{"compound": "WMoAl10", "space_group": "#149", "system": "Sn replacing Al (site 3 of 5), 1 out of 30", "method": "GGA-PBEsol", "near-Fermi-level density of states (DOS, window half-width ≈ 0.4 eV) [states/eV per atom]": 0.205}
{"compound": "Ti7PtSi8", "space_group": "#6", "system": "Al replacing Si (site 1 of 8), 1 out of 16", "method": "GGA-PBE", "near-Fermi-level density of states (DOS, window half-width ≈ 0.4 eV) [states/eV per atom]": 0.582}
{"compound": "LiSr3IrO6", "space_group": "#167", "method": "SCAN", "near-Fermi-level density of states (DOS, window half-width ≈ 0.4 eV) [states/eV per atom]": 0.577, "maximum local spin moment [μB]": 0.000}
{"compound": "Co3NiSi4", "space_group": "#146", "system": "neutral Si-site vacancy (next to 6 Co, 1 Ni and 6 Si), supercell of 32 atoms", "method": "RPBE", "remark": "doubtful: the average over energy may be far from the value at the Fermi level itself, and can even change the other way", "near-Fermi-level density of states (DOS, window half-width ≈ 0.4 eV) [states/eV per atom]": 0.380}
{"compound": "A15 Zr3Sn", "space_group": "Pm-3n", "system": "Sb substituting for Sn, 1 in 8", "method": "GGA-PBEsol", "near-Fermi-level density of states (DOS, window half-width ≈ 0.4 eV) [states/eV per atom]": 1.285}
{"compound": "CdFe2O4 spinel ferrite", "method": "GGA-PBE", "remark": "doubtful", "near-Fermi-level density of states (DOS, window half-width ≈ 0.4 eV) [states/eV per atom]": 0.381}
{"compound": "KInSn", "space_group": "F-43m", "system": "neutral Sn vacancy, 24-atom cell", "method": "optB88-vdW", "near-Fermi-level density of states (DOS, window half-width ≈ 0.4 eV) [states/eV per atom]": 0.277}
{"compound": "TaMoS4", "space_group": "#187", "system": "neutral S-site vacancy (next to 3 Ta), supercell of 24 atoms", "method": "optB88-vdW", "near-Fermi-level density of states (DOS, window half-width ≈ 0.4 eV) [states/eV per atom]": 0.260}
{"compound": "MgGePb2N4", "space_group": "I-4", "system": "Ag substituting for Ge, 1 in 4", "method": "PBE+D3", "near-Fermi-level density of states (DOS, window half-width ≈ 0.4 eV) [states/eV per atom]": 0.273}
{"compound": "YRu3AlSi", "space_group": "P-6m2", "system": "neutral Al-on-Y antisite, 36-atom cell", "method": "GGA-PBE", "near-Fermi-level density of states (DOS, window half-width ≈ 0.4 eV) [states/eV per atom]": 0.882}
{"compound": "ZrMo2 Laves phase", "method": "GGA-PBEsol", "near-Fermi-level density of states (DOS, window half-width ≈ 0.4 eV) [states/eV per atom]": 0.626}
{"compound": "GaBSb2", "space_group": "#160", "system": "Ge replacing Sb (next to 1 B and 3 Ga), 12.5% Ge doping", "method": "GGA-PBE", "remark": "doubtful", "near-Fermi-level density of states (DOS, window half-width ≈ 0.4 eV) [states/eV per atom]": 0.128}
{"compound": "AgAuNi4Sn4", "space_group": "#6", "system": "As replacing Sn (site 2 of 4), 25% As doping", "method": "GGA-PBEsol", "near-Fermi-level density of states (DOS, window half-width ≈ 0.4 eV) [states/eV per atom]": 0.393}
{"compound": "TiTaC", "space_group": "#74", "system": "neutral C-site vacancy (next to 2 Ta and 4 Ti), supercell of 24 atoms", "method": "GGA-PBEsol", "near-Fermi-level density of states (DOS, window half-width ≈ 0.4 eV) [states/eV per atom]": 0.690}
{"compound": "SnPbGe2", "space_group": "#115", "system": "P replacing Ge, 12.5% P doping", "method": "GGA-PBE", "near-Fermi-level density of states (DOS, window half-width ≈ 0.4 eV) [states/eV per atom]": 0.202}
{"compound": "Zr6GaTe2", "space_group": "#189", "method": "r²SCAN", "remark": "doubtful", "near-Fermi-level density of states (DOS, window half-width ≈ 0.4 eV) [states/eV per atom]": 0.638}